DFT results

* gas-phase reaction Ti(OMe)4(OH2) → Ti(OMe)4 + H2O: ωB97M-V//PBE0-D3(BJ) (remark: not checked against measurements) enthalpy of bond dissociation at 298 K 36.0 kJ mol⁻¹, Gibbs free energy change of the reaction at 298 K and 1 bar -10 kJ mol⁻¹, Gibbs free energy change of the reaction at 500 K and 1 bar -39 kJ mol⁻¹, Gibbs free energy change of the reaction at 700 K and 1 bar -66 kJ mol⁻¹
* gas-phase reaction GeCl3(NEtMe) → GeCl3 + NEtMe: CCSD(T)//PBE0-D3(BJ) (remark: not checked against measurements) enthalpy of bond dissociation at 298 K 314.9 kJ mol⁻¹
* the gas-phase reaction IrCp(cod) → IrCp + cod, cod: 1,5-cyclooctadiene: ωB97M-V//PBE0-D3(BJ) (remark: not checked against measurements) enthalpy of bond dissociation at 298 K 486.9 kJ mol⁻¹, Gibbs free energy change of the reaction at 298 K and 1 bar 423 kJ mol⁻¹, Gibbs free energy change of the reaction at 500 K and 1 bar 380 kJ mol⁻¹, Gibbs free energy change of the reaction at 700 K and 1 bar 337 kJ mol⁻¹
* the gas-phase reaction TaF4(OH) → TaF4 + OH: PBE0-D3(BJ) (remark: not checked against measurements) enthalpy of bond dissociation at 298 K 470.3 kJ mol⁻¹, reaction entropy at 298 K and 1 bar 152 J/(mol K)
* gas-phase reaction SiF3(Me-amd) → SiF3 + Me-amd, Me-amd: N,N'-dimethylacetamidinato: PBE0-D3(BJ) (remark: not checked against measurements) enthalpy of bond dissociation at 298 K 443.5 kJ mol⁻¹, reaction entropy at 298 K and 1 bar 193 J/(mol K)
* gas-phase reaction BiMe2(tBu) → BiMe2 + tBu: CCSD(T)//PBE0-D3(BJ) (remark: not checked against measurements) enthalpy of bond dissociation at 298 K 192.7 kJ mol⁻¹
* gas-phase reaction Zr(NEtMe)(OMe)3 → Zr(NEtMe)(OMe)2 + OMe: ωB97M(2)//PBE0-D3(BJ) (remark: not checked against measurements) enthalpy of bond dissociation at 298 K 467.6 kJ mol⁻¹
* gas-phase reaction TeHMe → TeH + Me: CCSD(T)//PBE0-D3(BJ) (remark: spin-orbit coupling is treated only roughly) enthalpy of bond dissociation at 298 K 219.4 kJ mol⁻¹
* the gas-phase reaction LaCp3(NH3) → LaCp3 + NH3: r2SCAN-D4//PBE0-D3(BJ) (remark: not checked against measurements) enthalpy of bond dissociation at 298 K 76.0 kJ mol⁻¹
* gas-phase reaction HfCp(OMe)3 → HfCp(OMe)2 + OMe: ωB97M(2)//PBE0-D3(BJ) (remark: not checked against measurements) enthalpy of bond dissociation at 298 K 467.4 kJ mol⁻¹
* gas-phase reaction P(iPr)3 → P(iPr)2 + iPr: r2SCAN-D4//PBE0-D3(BJ) enthalpy of bond dissociation at 298 K 239.9 kJ mol⁻¹
* the gas-phase reaction Si(NMe2)3(NSi2H6) → Si(NMe2)3 + NSi2H6, NSi2H6: disilylamido: r2SCAN-D4//PBE0-D3(BJ) (remark: not checked against measurements) enthalpy of bond dissociation at 298 K 462.1 kJ mol⁻¹
* gas-phase reaction BeI2 → BeI + I: ωB97M-V//PBE0-D3(BJ) (remark: not checked against measurements) enthalpy of bond dissociation at 298 K 385.4 kJ mol⁻¹, Gibbs free energy change of the reaction at 298 K and 1 bar 347 kJ mol⁻¹, Gibbs free energy change of the reaction at 500 K and 1 bar 321 kJ mol⁻¹, Gibbs free energy change of the reaction at 700 K and 1 bar 296 kJ mol⁻¹
* gas-phase reaction ZrCl3(OMe) → ZrCl3 + OMe: r2SCAN-D4//PBE0-D3(BJ) (remark: not checked against measurements) enthalpy of bond dissociation at 298 K 466.5 kJ mol⁻¹
* gas-phase reaction RuCp(allyl)(CO) → RuCp(CO) + allyl: PBE0-D3(BJ) (remark: not checked against measurements) enthalpy of bond dissociation at 298 K 348.5 kJ mol⁻¹, reaction entropy at 298 K and 1 bar 208 J/(mol K)
* gas-phase reaction Rh(MeCp)(C4H6) → Rh(MeCp) + butadiene, C4H6: butadiene: CCSD(T)//PBE0-D3(BJ) (remark: not checked against measurements) enthalpy of bond dissociation at 298 K 356.9 kJ mol⁻¹
* gas-phase reaction Nb(NMe2)5 → Nb(NMe2)4 + NMe2: ωB97M-V//PBE0-D3(BJ) (remark: not checked against measurements) enthalpy of bond dissociation at 298 K 206.8 kJ mol⁻¹, Gibbs free energy change of the reaction at 298 K and 1 bar 142 kJ mol⁻¹, Gibbs free energy change of the reaction at 500 K and 1 bar 102 kJ mol⁻¹, Gibbs free energy change of the reaction at 700 K and 1 bar 63 kJ mol⁻¹
* gas-phase reaction Ni(PMe3)2 → Ni(PMe3) + PMe3: r2SCAN-D4//PBE0-D3(BJ) (remark: this method missed its lab check; a ground state's spin is unsure) enthalpy of bond dissociation at 298 K 205.3 kJ mol⁻¹
* gas-phase reaction Cu(acac) → Cu + acac, acac: acetylacetonato: r2SCAN-D4//PBE0-D3(BJ) (remark: not checked against measurements) enthalpy of bond dissociation at 298 K 342.8 kJ mol⁻¹
* the gas-phase reaction GaF3(NHMe2) → GaF3 + HNMe2: r2SCAN-D4//PBE0-D3(BJ) (remark: this method missed its lab check) enthalpy of bond dissociation at 298 K 179.3 kJ mol⁻¹
* gas-phase reaction WF3 → WF2 + F: CCSD(T)//PBE0-D3(BJ) (remark: spin-orbit coupling is treated only roughly; a ground state's spin is unsure) enthalpy of bond dissociation at 298 K 519.7 kJ mol⁻¹
* gas-phase reaction TeH(NHMe) → TeH + NHMe: ωB97M(2)//PBE0-D3(BJ) (remark: not checked against measurements; spin-orbit coupling is treated only roughly) enthalpy of bond dissociation at 298 K 195.2 kJ mol⁻¹
* gas-phase reaction TaCl2(OiPr)3 → TaCl2(OiPr)2 + OiPr: ωB97M-V//PBE0-D3(BJ) (remark: not checked against measurements) enthalpy of bond dissociation at 298 K 423.2 kJ mol⁻¹, Gibbs free energy change of the reaction at 298 K and 1 bar 362 kJ mol⁻¹, Gibbs free energy change of the reaction at 500 K and 1 bar 318 kJ mol⁻¹, Gibbs free energy change of the reaction at 700 K and 1 bar 275 kJ mol⁻¹
* gas-phase reaction Ga(OEt) → Ga + OEt: r2SCAN-D4//PBE0-D3(BJ) (remark: not checked against measurements) enthalpy of bond dissociation at 298 K 382.2 kJ mol⁻¹
* gas-phase reaction Ru(Me-amd)2 → Ru(Me-amd) + Me-amd, Me-amd: N,N'-dimethylacetamidinato: r2SCAN-D4//PBE0-D3(BJ) (remark: not checked against measurements; a ground state's spin is unsure) enthalpy of bond dissociation at 298 K 434.3 kJ mol⁻¹
* the gas-phase reaction CoCp(C2H4)2 → Co(C2H4)2 + Cp: PBE0-D3(BJ) (remark: not checked against measurements) enthalpy of bond dissociation at 298 K 265.1 kJ mol⁻¹, reaction entropy at 298 K and 1 bar 210 J/(mol K)
* gas-phase reaction GaCl3(OMe2) → GaCl3 + Me2O: r2SCAN-D4//PBE0-D3(BJ) (remark: this method missed its lab check) enthalpy of bond dissociation at 298 K 100.6 kJ mol⁻¹
* gas-phase reaction Ti(OSiMe3)4 → Ti(OSiMe3)3 + OSiMe3: ωB97M-V//PBE0-D3(BJ) (remark: not checked against measurements) enthalpy of bond dissociation at 298 K 475.8 kJ mol⁻¹, Gibbs free energy change of the reaction at 298 K and 1 bar 403 kJ mol⁻¹, Gibbs free energy change of the reaction at 500 K and 1 bar 352 kJ mol⁻¹, Gibbs free energy change of the reaction at 700 K and 1 bar 300 kJ mol⁻¹
* gas-phase reaction ScCp2(iPr) → ScCp2 + iPr: CCSD(T)//PBE0-D3(BJ) (remark: not checked against measurements) enthalpy of bond dissociation at 298 K 243.1 kJ mol⁻¹
* gas-phase reaction Zn(acac)2(SMe2) → Zn(acac)2 + Me2S, acac: acetylacetonato: ωB97M-V//PBE0-D3(BJ) (remark: not checked against measurements) enthalpy of bond dissociation at 298 K 25.8 kJ mol⁻¹, Gibbs free energy change of the reaction at 298 K and 1 bar -17 kJ mol⁻¹, Gibbs free energy change of the reaction at 500 K and 1 bar -48 kJ mol⁻¹, Gibbs free energy change of the reaction at 700 K and 1 bar -78 kJ mol⁻¹
* gas-phase reaction SiMe3(nBu) → SiMe3 + nBu: PBE0-D3(BJ) enthalpy of bond dissociation at 298 K 354.1 kJ mol⁻¹, reaction entropy at 298 K and 1 bar 194 J/(mol K)
* the gas-phase reaction TaEt3 → TaEt2 + Et: ωB97M-V//PBE0-D3(BJ) (remark: a ground state's spin is unsure) enthalpy of bond dissociation at 298 K 265.4 kJ mol⁻¹, Gibbs free energy change of the reaction at 298 K and 1 bar 211 kJ mol⁻¹, Gibbs free energy change of the reaction at 500 K and 1 bar 173 kJ mol⁻¹, Gibbs free energy change of the reaction at 700 K and 1 bar 135 kJ mol⁻¹